Relaxed structures from a DFT study of Rh(EtCp)(chd) adsorbed on Rh(211) precovered with 11.2 H per nm²

They can include metastable forms and reference structures, such as a clean host or a free molecule. Learned potentials proposed many of the starting structures, and made any amorphous part.

A slab (C13H37Rh121), relaxed in rev-vdW-DF2 with the first 60 atoms held:
171
Lattice="13.4753 0 0 -2.6951 13.2031 0 0 0 27.5" pbc="T T F"
Rh 6.738 0 6
Rh -0.27 1.32 6
Rh 6.199 2.641 6
Rh -0.808 3.961 6
Rh 5.66 5.281 6
Rh -1.347 6.601 6
Rh 5.121 7.922 6
Rh -1.887 9.242 6
Rh 4.582 10.562 6
Rh -2.426 11.883 6
Rh 2.156 0.44 6.778
Rh 8.624 1.76 6.778
Rh 1.617 3.081 6.778
Rh 8.085 4.401 6.778
Rh 1.078 5.721 6.778
Rh 7.546 7.042 6.778
Rh 0.539 8.362 6.778
Rh 7.007 9.682 6.778
Rh 0 11.002 6.778
Rh 6.468 12.323 6.778
Rh 11.05 0.88 7.556
Rh 4.043 2.2 7.556
Rh 10.511 3.521 7.556
Rh 3.504 4.841 7.556
Rh 9.972 6.161 7.556
Rh 2.965 7.482 7.556
Rh 9.433 8.802 7.556
Rh 2.426 10.122 7.556
Rh 8.894 11.443 7.556
Rh 1.887 12.763 7.556
Rh 0 0 8.334
Rh 6.468 1.32 8.334
Rh -0.539 2.641 8.334
Rh 5.929 3.961 8.334
Rh -1.078 5.281 8.334
Rh 5.39 6.601 8.334
Rh -1.617 7.922 8.334
Rh 4.851 9.242 8.334
Rh -2.156 10.562 8.334
Rh 4.312 11.883 8.334
Rh 8.894 0.44 9.112
Rh 1.887 1.76 9.112
Rh 8.355 3.081 9.112
Rh 1.347 4.401 9.112
Rh 7.816 5.721 9.112
Rh 0.808 7.042 9.112
Rh 7.277 8.362 9.112
Rh 0.27 9.682 9.112
Rh 6.738 11.002 9.112
Rh -0.269 12.323 9.112
Rh 4.312 0.88 9.89
Rh 10.78 2.2 9.89
Rh 3.773 3.521 9.89
Rh 10.241 4.841 9.89
Rh 3.234 6.161 9.89
Rh 9.702 7.482 9.89
Rh 2.695 8.802 9.89
Rh 9.163 10.122 9.89
Rh 2.156 11.443 9.89
Rh 8.624 12.763 9.89
Rh 6.727 0 10.643
Rh 13.192 1.319 10.634
Rh 6.187 2.639 10.636
Rh 12.647 3.958 10.642
Rh 12.117 6.598 10.625
Rh 5.108 7.921 10.643
Rh 4.574 10.561 10.641
Rh 11.036 11.882 10.642
Rh 5.638 5.281 10.654
Rh 11.572 9.232 10.658
Rh 2.136 0.437 11.412
Rh 8.603 1.751 11.419
Rh 1.59 3.089 11.426
Rh 8.051 4.396 11.417
Rh 1.056 5.722 11.403
Rh 7.52 7.037 11.412
Rh 0.508 8.341 11.449
Rh 6.983 9.681 11.415
Rh -0.026 10.997 11.423
Rh 6.447 12.316 11.422
Rh 11.043 0.86 12.209
Rh 4.048 2.207 12.178
Rh 10.497 3.514 12.182
Rh 3.498 4.857 12.197
Rh 9.968 6.168 12.188
Rh 2.949 7.475 12.205
Rh 9.419 8.813 12.211
Rh 2.413 10.121 12.18
Rh 8.896 11.431 12.207
Rh 1.888 12.766 12.177
Rh 13.454 -0.001 13.002
Rh 6.446 1.341 13.014
Rh 12.904 2.63 13.03
Rh 5.903 3.937 13.018
Rh 12.36 5.302 12.971
Rh 5.348 6.613 13.046
Rh 11.847 7.926 13.046
Rh 4.846 9.209 13.019
Rh 11.308 10.532 13.02
Rh 4.276 11.87 13.027
Rh 8.285 3.069 13.746
Rh 1.359 4.39 13.718
Rh 7.795 5.732 13.738
Rh 7.232 8.338 13.709
Rh 6.742 10.966 13.743
Rh 8.858 0.43 13.785
Rh 1.889 1.789 13.758
Rh 0.727 7.034 13.799
Rh 0.225 9.667 13.769
Rh -0.283 12.334 13.774
H -0.452 4.046 14.112
H -2.042 11.985 14.128
H 7.123 0.096 14.196
H 0.138 1.422 14.187
H 6.073 5.383 14.192
H 5.02 10.616 14.182
Rh 4.319 0.912 14.479
Rh 10.744 2.208 14.48
Rh 3.748 3.519 14.457
Rh 10.209 4.822 14.472
Rh 9.722 7.426 14.489
Rh 2.673 8.846 14.456
Rh 2.136 11.464 14.471
Rh 8.633 12.765 14.499
Rh 3.185 6.221 14.621
Rh 9.178 10.102 14.621
H 2.542 0.551 14.945
H 8.966 1.829 14.946
H 8.441 4.495 14.93
H 0.384 11.053 14.948
H 6.883 12.372 14.938
H 8.387 8.546 15.058
H 3.845 7.731 15.188
H 4.665 2.363 15.423
H 4.141 4.944 15.38
Rh -1.814 9.152 15.42
H 3.075 10.288 15.382
H 11.563 1.035 15.457
H 11.005 3.624 15.49
H 2.415 12.877 15.47
H -1.047 6.018 15.56
H 10.334 6.175 15.563
C -0.142 6.609 15.729
H 0.904 4.708 15.802
C 1.048 5.805 15.897
H 1.395 9.038 16.107
C 9.812 11.284 16.318
H 6.649 8.514 16.406
H -1.479 11.898 16.448
C -0.353 7.84 16.509
H 9.361 12.286 16.484
C 2.202 6.25 16.61
C -2.216 11.105 16.571
C 9.145 10.076 16.774
C 0.95 8.476 16.967
H 7.174 10.872 16.979
H 2.789 5.462 17.091
C 10.231 9.18 17.241
H -1.025 7.606 17.355
C 7.01 8.756 17.419
C 11.44 9.941 17.373
C 7.785 10.073 17.433
C 2.006 7.479 17.479
H 2.958 8.009 17.644
H 10.04 8.227 17.735
H 0.79 9.258 17.727
H 7.621 7.909 17.766
H -1.194 9.73 18.026
H 6.13 8.828 18.076
H 1.69 7.096 18.471
H 7.955 10.374 18.487

A slab (C13H37Rh121), relaxed in rev-vdW-DF2 with the first 60 atoms held:
171
Lattice="13.4753 0 0 -2.6951 13.2031 0 0 0 27.5" pbc="T T F"
Rh 6.738 0 6
Rh -0.27 1.32 6
Rh 6.199 2.641 6
Rh -0.808 3.961 6
Rh 5.66 5.281 6
Rh -1.347 6.601 6
Rh 5.121 7.922 6
Rh -1.887 9.242 6
Rh 4.582 10.562 6
Rh -2.426 11.883 6
Rh 2.156 0.44 6.778
Rh 8.624 1.76 6.778
Rh 1.617 3.081 6.778
Rh 8.085 4.401 6.778
Rh 1.078 5.721 6.778
Rh 7.546 7.042 6.778
Rh 0.539 8.362 6.778
Rh 7.007 9.682 6.778
Rh 0 11.002 6.778
Rh 6.468 12.323 6.778
Rh 11.05 0.88 7.556
Rh 4.043 2.2 7.556
Rh 10.511 3.521 7.556
Rh 3.504 4.841 7.556
Rh 9.972 6.161 7.556
Rh 2.965 7.482 7.556
Rh 9.433 8.802 7.556
Rh 2.426 10.122 7.556
Rh 8.894 11.443 7.556
Rh 1.887 12.763 7.556
Rh 0 0 8.334
Rh 6.468 1.32 8.334
Rh -0.539 2.641 8.334
Rh 5.929 3.961 8.334
Rh -1.078 5.281 8.334
Rh 5.39 6.601 8.334
Rh -1.617 7.922 8.334
Rh 4.851 9.242 8.334
Rh -2.156 10.562 8.334
Rh 4.312 11.883 8.334
Rh 8.894 0.44 9.112
Rh 1.887 1.76 9.112
Rh 8.355 3.081 9.112
Rh 1.347 4.401 9.112
Rh 7.816 5.721 9.112
Rh 0.808 7.042 9.112
Rh 7.277 8.362 9.112
Rh 0.27 9.682 9.112
Rh 6.738 11.002 9.112
Rh -0.269 12.323 9.112
Rh 4.312 0.88 9.89
Rh 10.78 2.2 9.89
Rh 3.773 3.521 9.89
Rh 10.241 4.841 9.89
Rh 3.234 6.161 9.89
Rh 9.702 7.482 9.89
Rh 2.695 8.802 9.89
Rh 9.163 10.122 9.89
Rh 2.156 11.443 9.89
Rh 8.624 12.763 9.89
Rh 13.191 1.318 10.631
Rh 6.184 2.639 10.643
Rh 12.652 3.961 10.636
Rh 12.117 6.599 10.624
Rh 5.107 7.92 10.644
Rh 4.574 10.56 10.64
Rh 11.036 11.881 10.641
Rh 4.031 13.201 10.642
Rh 5.637 5.283 10.652
Rh 11.571 9.232 10.658
Rh 2.136 0.435 11.412
Rh 8.601 1.753 11.415
Rh 1.583 3.088 11.432
Rh 8.049 4.397 11.418
Rh 1.057 5.724 11.403
Rh 7.52 7.035 11.413
Rh 0.509 8.341 11.449
Rh 6.982 9.68 11.415
Rh -0.026 10.996 11.422
Rh 6.447 12.313 11.415
Rh 11.044 0.86 12.199
Rh 4.038 2.205 12.183
Rh 10.501 3.518 12.173
Rh 3.499 4.855 12.199
Rh 9.968 6.17 12.188
Rh 2.949 7.475 12.205
Rh 9.42 8.813 12.212
Rh 2.415 10.122 12.18
Rh 8.896 11.429 12.209
Rh 1.889 12.769 12.18
Rh 6.448 1.312 13.038
Rh 12.896 2.631 13.027
Rh 5.885 3.959 13.041
Rh 12.364 5.303 12.967
Rh 5.351 6.615 13.044
Rh 11.848 7.926 13.046
Rh 4.846 9.211 13.018
Rh 11.309 10.531 13.019
Rh 4.283 11.868 13.031
Rh 10.755 13.201 12.999
Rh 1.351 4.393 13.719
Rh 7.802 5.744 13.748
Rh 7.236 8.342 13.71
Rh 6.74 10.966 13.746
Rh 8.887 0.447 13.757
Rh 1.873 1.785 13.756
Rh 8.344 3.054 13.752
Rh 0.726 7.035 13.8
Rh 0.224 9.665 13.769
Rh -0.289 12.33 13.772
H -0.459 4.05 14.113
H -2.05 11.984 14.127
H 7.139 0.079 14.196
H 0.125 1.415 14.186
H 6.596 2.708 14.198
H 6.071 5.409 14.203
H 5.024 10.607 14.189
Rh 4.29 0.905 14.49
Rh 10.71 2.194 14.465
Rh 3.716 3.516 14.464
Rh 10.216 4.814 14.469
Rh 9.728 7.425 14.493
Rh 2.673 8.847 14.455
Rh 2.133 11.464 14.47
Rh 8.621 12.777 14.496
Rh 3.184 6.222 14.621
Rh 9.182 10.107 14.621
H 8.475 4.483 14.938
H 0.385 11.05 14.948
H 6.887 12.386 14.941
H 2.532 0.546 14.954
H 8.394 8.554 15.056
H 3.845 7.731 15.187
H 4.128 4.935 15.385
Rh -1.81 9.153 15.422
H 3.075 10.29 15.38
H 11.502 1.034 15.484
H 4.52 2.337 15.497
H 10.959 3.596 15.503
H 2.394 12.876 15.479
H -1.045 6.022 15.564
H 10.344 6.173 15.559
C -0.14 6.614 15.733
H 0.905 4.712 15.805
C 1.049 5.809 15.9
H 1.397 9.041 16.109
C 9.818 11.287 16.319
H 6.654 8.523 16.401
H -1.473 11.898 16.449
C -0.35 7.844 16.513
H 9.37 12.29 16.48
C 2.204 6.254 16.612
C -2.211 11.106 16.572
C 9.148 10.081 16.775
C 0.953 8.48 16.97
H 7.18 10.882 16.979
H 2.791 5.465 17.093
C 10.233 9.183 17.243
H -1.021 7.61 17.359
C 7.008 8.767 17.416
C 11.443 9.943 17.374
C 7.787 10.081 17.432
C 2.01 7.483 17.481
H 2.962 8.013 17.643
H 10.04 8.231 17.737
H 0.794 9.262 17.729
H 7.614 7.918 17.769
H -1.191 9.731 18.028
H 6.124 8.843 18.066
H 1.696 7.101 18.473
H 7.957 10.38 18.487

A slab (C13H37Rh121), relaxed in rev-vdW-DF2 with the first 60 atoms held:
171
Lattice="13.4753 0 0 -2.6951 13.2031 0 0 0 27.5" pbc="T T F"
Rh 6.738 0 6
Rh -0.27 1.32 6
Rh 6.199 2.641 6
Rh -0.808 3.961 6
Rh 5.66 5.281 6
Rh -1.347 6.601 6
Rh 5.121 7.922 6
Rh -1.887 9.242 6
Rh 4.582 10.562 6
Rh -2.426 11.883 6
Rh 2.156 0.44 6.778
Rh 8.624 1.76 6.778
Rh 1.617 3.081 6.778
Rh 8.085 4.401 6.778
Rh 1.078 5.721 6.778
Rh 7.546 7.042 6.778
Rh 0.539 8.362 6.778
Rh 7.007 9.682 6.778
Rh 0 11.002 6.778
Rh 6.468 12.323 6.778
Rh 11.05 0.88 7.556
Rh 4.043 2.2 7.556
Rh 10.511 3.521 7.556
Rh 3.504 4.841 7.556
Rh 9.972 6.161 7.556
Rh 2.965 7.482 7.556
Rh 9.433 8.802 7.556
Rh 2.426 10.122 7.556
Rh 8.894 11.443 7.556
Rh 1.887 12.763 7.556
Rh 0 0 8.334
Rh 6.468 1.32 8.334
Rh -0.539 2.641 8.334
Rh 5.929 3.961 8.334
Rh -1.078 5.281 8.334
Rh 5.39 6.601 8.334
Rh -1.617 7.922 8.334
Rh 4.851 9.242 8.334
Rh -2.156 10.562 8.334
Rh 4.312 11.883 8.334
Rh 8.894 0.44 9.112
Rh 1.887 1.76 9.112
Rh 8.355 3.081 9.112
Rh 1.347 4.401 9.112
Rh 7.816 5.721 9.112
Rh 0.808 7.042 9.112
Rh 7.277 8.362 9.112
Rh 0.27 9.682 9.112
Rh 6.738 11.002 9.112
Rh -0.269 12.323 9.112
Rh 4.312 0.88 9.89
Rh 10.78 2.2 9.89
Rh 3.773 3.521 9.89
Rh 10.241 4.841 9.89
Rh 3.234 6.161 9.89
Rh 9.702 7.482 9.89
Rh 2.695 8.802 9.89
Rh 9.163 10.122 9.89
Rh 2.156 11.443 9.89
Rh 8.624 12.763 9.89
Rh 13.193 1.319 10.645
Rh 6.185 2.639 10.643
Rh 12.651 3.96 10.648
Rh 5.646 5.279 10.643
Rh 12.112 6.598 10.648
Rh 5.108 7.919 10.646
Rh 11.575 9.24 10.641
Rh 4.566 10.562 10.648
Rh 11.036 11.882 10.64
Rh 4.027 13.201 10.65
Rh 2.129 0.434 11.417
Rh 8.594 1.756 11.418
Rh 1.587 3.075 11.415
Rh 8.054 4.394 11.411
Rh 1.056 5.716 11.41
Rh 7.518 7.034 11.419
Rh 0.51 8.357 11.414
Rh 6.978 9.677 11.417
Rh -0.031 10.998 11.41
Rh 6.448 12.319 11.41
Rh 11.053 0.883 12.186
Rh 4.045 2.199 12.183
Rh 10.512 3.521 12.19
Rh 3.507 4.842 12.182
Rh 9.974 6.158 12.188
Rh 2.968 7.484 12.186
Rh 9.434 8.801 12.182
Rh 2.429 10.123 12.19
Rh 8.897 11.443 12.183
Rh 1.888 12.761 12.192
Rh 6.431 1.325 13.033
Rh 12.903 2.631 13.024
Rh 5.912 3.956 12.997
Rh 12.365 5.276 13.022
Rh 5.358 6.584 13.03
Rh 11.82 7.927 13.027
Rh 4.816 9.232 13.024
Rh 11.301 10.559 12.989
Rh 4.286 11.879 13.016
Rh 10.748 13.185 13.027
Rh 0.237 9.68 13.741
Rh 8.88 0.441 13.773
Rh 1.881 1.76 13.772
Rh 8.316 3.076 13.75
Rh 1.335 4.4 13.772
Rh 7.777 5.708 13.75
Rh 0.798 7.039 13.771
Rh 7.265 8.355 13.773
Rh 6.723 11.001 13.773
Rh -0.305 12.314 13.754
H 1.075 0.249 14.441
H 0.563 2.863 14.447
H -0.526 8.128 14.438
H 5.949 9.464 14.448
H 5.406 12.107 14.449
Rh 4.28 0.884 14.472
H 7.551 1.541 14.46
Rh 10.75 2.186 14.47
Rh 3.753 3.519 14.459
Rh 10.219 4.835 14.479
H 0.015 5.505 14.45
Rh 3.201 6.152 14.467
H 6.472 6.822 14.459
Rh 9.665 7.478 14.464
Rh 2.665 8.786 14.474
Rh 9.137 10.118 14.459
Rh 2.143 11.439 14.478
Rh 8.588 12.755 14.466
H 0.417 11.085 14.949
H 8.447 4.471 14.961
H 11.516 0.97 15.491
H 4.539 2.304 15.475
H 11.031 3.617 15.462
H 3.969 4.935 15.486
H 10.464 6.273 15.472
H 3.434 7.575 15.489
H 9.89 8.879 15.477
H 2.934 10.214 15.474
H 9.319 11.535 15.496
H 2.38 12.871 15.477
H -1.606 9.736 15.977
H -2.19 12.336 16.42
H -1.089 7.456 16.635
C -1.241 10.33 16.812
C -1.55 11.711 17.038
H 1.153 8.566 17.143
H 8.13 9.81 17.08
H 0.019 6.417 17.549
C -0.569 7.345 17.599
C -0.351 9.873 17.845
H 9.693 8.107 17.945
C 0.334 8.543 17.893
H 8.178 11.926 18.004
C 8.218 9.75 18.178
C -0.913 12.089 18.265
H -1.336 7.23 18.38
C 9.486 9.006 18.533
H 7.35 9.153 18.519
Rh 11.082 10.488 18.666
C -0.161 10.97 18.741
H -0.962 13.072 18.728
C 8.195 11.161 18.797
H 0.823 8.422 18.873
H 7.273 11.316 19.39
H 0.452 10.948 19.64
C 9.398 11.399 19.684
C 10.027 9.069 19.85
H 9.528 12.424 20.044
H 10.567 8.241 20.313
C 9.969 10.36 20.476
H 10.46 10.546 21.433

A slab (C13H37Rh121), relaxed in rev-vdW-DF2 with the first 60 atoms held:
171
Lattice="13.4753 0 0 -2.6951 13.2031 0 0 0 27.5" pbc="T T F"
Rh 6.738 0 6
Rh -0.27 1.32 6
Rh 6.199 2.641 6
Rh -0.808 3.961 6
Rh 5.66 5.281 6
Rh -1.347 6.601 6
Rh 5.121 7.922 6
Rh -1.887 9.242 6
Rh 4.582 10.562 6
Rh -2.426 11.883 6
Rh 2.156 0.44 6.778
Rh 8.624 1.76 6.778
Rh 1.617 3.081 6.778
Rh 8.085 4.401 6.778
Rh 1.078 5.721 6.778
Rh 7.546 7.042 6.778
Rh 0.539 8.362 6.778
Rh 7.007 9.682 6.778
Rh 0 11.002 6.778
Rh 6.468 12.323 6.778
Rh 11.05 0.88 7.556
Rh 4.043 2.2 7.556
Rh 10.511 3.521 7.556
Rh 3.504 4.841 7.556
Rh 9.972 6.161 7.556
Rh 2.965 7.482 7.556
Rh 9.433 8.802 7.556
Rh 2.426 10.122 7.556
Rh 8.894 11.443 7.556
Rh 1.887 12.763 7.556
Rh 0 0 8.334
Rh 6.468 1.32 8.334
Rh -0.539 2.641 8.334
Rh 5.929 3.961 8.334
Rh -1.078 5.281 8.334
Rh 5.39 6.601 8.334
Rh -1.617 7.922 8.334
Rh 4.851 9.242 8.334
Rh -2.156 10.562 8.334
Rh 4.312 11.883 8.334
Rh 8.894 0.44 9.112
Rh 1.887 1.76 9.112
Rh 8.355 3.081 9.112
Rh 1.347 4.401 9.112
Rh 7.816 5.721 9.112
Rh 0.808 7.042 9.112
Rh 7.277 8.362 9.112
Rh 0.27 9.682 9.112
Rh 6.738 11.002 9.112
Rh -0.269 12.323 9.112
Rh 4.312 0.88 9.89
Rh 10.78 2.2 9.89
Rh 3.773 3.521 9.89
Rh 10.241 4.841 9.89
Rh 3.234 6.161 9.89
Rh 9.702 7.482 9.89
Rh 2.695 8.802 9.89
Rh 9.163 10.122 9.89
Rh 2.156 11.443 9.89
Rh 8.624 12.763 9.89
Rh 6.722 0 10.645
Rh 13.195 1.316 10.644
Rh 6.186 2.639 10.638
Rh 5.644 5.278 10.645
Rh 12.118 6.592 10.644
Rh 5.106 7.923 10.634
Rh 4.572 10.56 10.648
Rh 12.645 3.958 10.656
Rh 11.573 9.234 10.664
Rh 11.037 11.884 10.652
Rh 2.133 0.436 11.425
Rh 8.6 1.755 11.416
Rh 1.59 3.074 11.415
Rh 8.063 4.399 11.412
Rh 1.048 5.716 11.428
Rh 7.526 7.038 11.403
Rh 0.519 8.352 11.419
Rh 6.983 9.677 11.406
Rh -0.027 10.994 11.431
Rh 6.442 12.321 11.416
Rh 11.041 0.877 12.189
Rh 4.046 2.195 12.182
Rh 10.497 3.525 12.207
Rh 3.503 4.847 12.196
Rh 9.969 6.172 12.204
Rh 2.955 7.483 12.17
Rh 9.433 8.802 12.184
Rh 2.404 10.121 12.185
Rh 8.891 11.437 12.196
Rh 1.872 12.753 12.191
Rh 6.436 1.339 13.011
Rh 12.903 2.63 13.036
Rh 5.915 3.938 13.011
Rh -1.086 5.319 13.044
Rh 5.4 6.637 13.022
Rh 11.849 7.91 13.028
Rh 4.84 9.22 13.048
Rh 11.301 10.515 13.043
Rh 4.259 11.867 13.03
Rh 10.749 13.185 13.03
Rh 8.287 3.074 13.747
Rh 1.363 4.418 13.745
Rh 7.817 5.754 13.735
Rh 7.296 8.36 13.68
Rh 6.731 10.996 13.724
Rh 8.842 0.445 13.786
Rh 1.873 1.749 13.794
Rh 0.795 7.043 13.795
Rh 0.223 9.625 13.776
Rh -0.308 12.307 13.803
H 7.114 0.106 14.195
H 0.126 1.395 14.2
H -0.353 4.022 14.163
H 6.086 5.356 14.164
H 4.433 7.717 14.242
H 5.002 10.626 14.195
H -2.08 11.946 14.209
Rh 4.324 0.87 14.484
Rh 10.743 2.2 14.491
Rh 3.79 3.505 14.474
Rh 10.21 4.861 14.516
Rh 3.241 6.149 14.453
Rh 9.662 7.5 14.548
Rh 2.644 8.757 14.513
Rh 9.112 10.129 14.501
Rh 2.123 11.417 14.478
Rh 8.586 12.775 14.456
H 11.738 5.635 14.661
H 8.439 4.469 14.912
H 0.303 11.035 14.923
H 6.836 12.373 14.94
H 2.537 0.511 14.967
H 8.959 1.845 14.951
H 2.009 3.187 14.95
H 4.731 2.328 15.391
H 4.087 4.937 15.427
H 2.966 10.233 15.438
H 11.538 0.994 15.482
H 10.972 3.611 15.498
Rh -1.829 9.146 15.462
H 2.429 12.839 15.466
C 0.769 7.061 15.926
H 0.789 5.96 16.017
H 7.034 9.335 16.247
C 2.043 7.733 16.286
C 8.125 9.271 16.255
H 7.31 6.462 16.386
H 2.855 6.969 16.437
C -0.473 7.603 16.475
C 8.829 7.985 16.501
H -1.249 6.848 16.625
C 8.985 10.365 16.62
H 0.943 10.351 16.69
H 9.58 5.301 16.885
H 8.643 11.363 16.903
C 10.142 8.373 17.019
C 8.044 6.838 17.121
C 10.253 9.804 17.078
C -0.496 8.8 17.223
C 1.987 8.65 17.503
C 0.773 9.587 17.465
H 10.718 7.68 17.626
H 2.916 9.229 17.608
C 8.885 5.684 17.658
H 10.915 10.364 17.738
H 8.243 4.845 17.961
H 7.445 7.262 17.952
H -1.21 8.854 18.046
H 1.907 8.001 18.399
H 0.686 10.131 18.419
H 9.486 5.982 18.53
